crystal & symmetry & theory & remark & energy relative to the composition-weighted average of Ti$_3$Sn and Zr$_3$Sn in their Pm$\bar{3}$m forms [meV atom⁻¹] \\
\hline
intermetallic Zr$_2$TiSn & No. 123 & HSE & doubtful: the cell and its end members may not have kept one structure & 24.28 \\